Within r2SCAN meta-GGA, ScTa3Fe8 (R3m) is found to have a closest Fe–Fe contact distance of 2.42 Å, a first-neighbor distance r(Ta–Fe) of 2.82 Å and a first-neighbor distance r(Sc–Fe) of 2.86 Å.

Within r2SCAN+U, Cu3MgNi4O12 (Im-3) is found to have a first-neighbor distance r(Cu–O) of 1.85 Å, a first-neighbor distance r(Ni–O) of 1.90 Å and a first-neighbor distance r(Mg–O) of 2.49 Å.

Within r2SCAN meta-GGA, K3Pb2PaO6 (P-3m1) is found to have a first-neighbor distance r(Pb–O) of 2.17 Å, a first-neighbor distance r(Pa–O) of 2.18 Å and a first-neighbor distance r(K–O) of 2.85 Å.

Within r2SCAN+rVV10, Ca3Al2Sb4 (Pnnm) is found to have a first-neighbor distance r(Al–Sb) of 2.65 Å and a first-neighbor distance r(Ca–Sb) of 3.07 Å.